Calculated properties

compound & symmetry & system & theory & remark & result & measured \\
\hline
BaCaZr2O6 & Cmmm & - & PBE & - & lowest optical phonon at the zone centre (negative if imaginary) -122.8 cm⁻¹; mean electronic relative permittivity 4.777; long-wavelength refractive index (mean over directions) 2.186 & - \\
delafossite YCuO2 & R-3m & - & SevenNet-0 (machine-learned potential) & - & lowest optical phonon at the zone centre (negative if imaginary) 118.0 cm⁻¹ & - \\
ordered Sn$_{0.0625}$Ge$_{0.0625}$Si$_{0.875}$ & P$\bar{4}$2m & - & GFN1-xTB (tight binding) & - & lowest optical phonon at the zone centre (negative if imaginary) 68.21 cm⁻¹ & - \\
ordered WSe$_{1.5}$S$_{0.5}$ & - & sheet, -1% biaxial strain in its plane & PBE & - & lowest optical phonon at the zone centre (negative if imaginary) 100.0 cm⁻¹ & - \\
Al2AsSb & R3m & +1.6% biaxial strain in the (10-10) plane & PBE & - & lowest optical phonon at the zone centre (negative if imaginary) 61.15 cm⁻¹ & - \\
Li$_2$TaNbO$_6$ & R$\bar{3}$ & - & PBE & - & lowest optical phonon at the zone centre (negative if imaginary) -124.1 cm⁻¹ & - \\
Be2GaN2Cl & P-6m2 & - & PBE & - & lowest optical phonon at the zone centre (negative if imaginary) -214.5 cm⁻¹ & - \\
Al3Ga2P4As & R3m & - & GFN1-xTB (tight binding) & - & lowest optical phonon at the zone centre (negative if imaginary) 44.30 cm⁻¹ & - \\
anti-Ruddlesden-Popper Ca$_4$Sb$_2$O & - & on the lattice of Ca4Bi2O & r²SCAN+rVV10 & - & lowest optical phonon at the zone centre (negative if imaginary) 47.71 cm⁻¹ & - \\
rhombohedral Al$_4$C$_3$ & - & +1.5% biaxial strain in the (0001) plane & PBEsol & - & lowest optical phonon at the zone centre (negative if imaginary) 169.2 cm⁻¹; mean electronic relative permittivity 8.230; long-wavelength refractive index (mean over directions) 2.869 & unstrained Al4C3 (R-3m): refractive index = 2.7 (at 589 nm, single value) \\
HfSiN$_2$ & P4/mmm & - & PBE & - & lowest optical phonon at the zone centre (negative if imaginary) -365.8 cm⁻¹ & - \\
BaSrTi$_2$O$_6$ & P4/mmm & - & PBEsol & doubtful & lowest optical phonon at the zone centre (negative if imaginary) -122.8 cm⁻¹ & - \\
PbSi$_3$C$_4$ & Cm & - & PBEsol & - & lowest optical phonon at the zone centre (negative if imaginary) 118.3 cm⁻¹ & - \\
ordered Sn$_{0.75}$Ge$_{0.25}$O$_2$ & R$\bar{3}$ & - & PBE & - & lowest optical phonon at the zone centre (negative if imaginary) 85.82 cm⁻¹ & - \\
CdZnSn$_2$O$_6$ & R3 & - & SevenNet-0 (machine-learned potential) & - & lowest optical phonon at the zone centre (negative if imaginary) 98.35 cm⁻¹ & - \\
Ge2SSe & Pmn21 & at 1.5 GPa & rVV10 & - & lowest optical phonon at the zone centre (negative if imaginary) 36.85 cm⁻¹ & - \\
Zr$_2$Sn$_3$O$_{10}$ & Cmmm & - & rigid-ion Morse (force field) & - & lowest optical phonon at the zone centre (negative if imaginary) 85.69 cm⁻¹ & - \\
ordered KCl$_{0.75}$Br$_{0.25}$ & R$\bar{3}$m & - & PBEsol & - & lowest optical phonon at the zone centre (negative if imaginary) 51.02 cm⁻¹; mean electronic relative permittivity 2.448 & - \\
ZnO & - & +2% uniaxial strain along [11-20] & Tersoff (force field) & - & lowest optical phonon at the zone centre (negative if imaginary) 142.0 cm⁻¹ & - \\
cotunnite-type SrH2 & Pnma & - & PBEsol & - & lowest optical phonon at the zone centre (negative if imaginary) 80.54 cm⁻¹; mean electronic relative permittivity 4.329; long-wavelength refractive index (mean over directions) 2.080 & - \\
ordered In$_{0.5}$Ga$_{0.5}$Te & P$\bar{6}$m2 & - & PBE+D3(BJ) & - & lowest optical phonon at the zone centre (negative if imaginary) 18.16 cm⁻¹ & - \\
CdLaScO4 & I4mm & - & CHGNet 0.3.0 (machine-learned potential) & - & lowest optical phonon at the zone centre (negative if imaginary) -197.7 cm⁻¹ & - \\
InAlPAs & R3m & +3% biaxial strain in the (0001) plane & PET-OMat-S (machine-learned potential) & - & lowest optical phonon at the zone centre (negative if imaginary) 68.51 cm⁻¹ & - \\
Pb4Sb2O & I4/mmm & - & SevenNet-l3i5 (machine-learned potential) & - & lowest optical phonon at the zone centre (negative if imaginary) -130.6 cm⁻¹ & - \\